DFT results

At the r2SCAN+rVV10 level, F2 O2 Pd1 Si1 (No. 63) shows a volume of 13.7 A^3/atom.

At the DFT (r2SCAN) level, ordered K1.5Na0.5O (No. 132) shows a volume of 21.1 A^3/atom.